Calculated properties

Compound; Space group; Method; Absolute difference in energy between parallel spins and the best other order by the RPA [meV per magnetic atom]
CuMn₂P₂O₈; P1̄; derived from the RPA on the spins' coupling (on r²SCAN+U's orbitals); 11